According to r²SCAN+rVV10, the (101) surface of Fr2SrCdAt6 (I4/m) (remark: perhaps lowered by a distortion) has a surface energy of 0.2 J/m².